First-principles data

formula, symmetry, method, "electrons per atom (filled shells, Pt 5d)", "band centre from the Fermi level (filled shells, Pt 5d) [eV]"
PtRhGd, Imma, r²SCAN, 8.9, -3.81